First-principles data

Within PET-OMat-S (machine-learned potential), AgNiRhCo (Cmm2) is found to have a lowest ω_opt(Γ) (< 0 if imaginary) of -127.1 cm^-1.
Within MACE-MPA-0 (machine-learned potential), MoRhCo (P21/m) is found to have a lowest ω_opt(Γ) (< 0 if imaginary) of 132.2 cm^-1.
Within SevenNet-0 (machine-learned potential), CrRuSb2 (Pmc21) is found to have a lowest ω_opt(Γ) (< 0 if imaginary) of 59.30 cm^-1.
Sn6S2SeTe3 (Pmmm) was studied in PET-OMAD-S (machine-learned potential), where its lowest ω_opt(Γ) (< 0 if imaginary) equals -102.1 cm^-1.
Ga5InP4Sb2 (P3m1) was studied in PET-OMAD-S (machine-learned potential), where its lowest ω_opt(Γ) (< 0 if imaginary) equals 25.63 cm^-1.
Sn3SeTe2 (P-3m1) (uniaxial strain ε = +1% along [0001]) was studied in r2SCAN, where its lowest ω_opt(Γ) (< 0 if imaginary) equals -65.36 cm^-1.
Within r2SCAN, PbCsH (P21/m) is found to have a lowest ω_opt(Γ) (< 0 if imaginary) of 44.01 cm^-1.
CuPt8 (I4/mmm) was studied in MACE-MPA-0 (machine-learned potential), where its lowest ω_opt(Γ) (< 0 if imaginary) equals 77.63 cm^-1.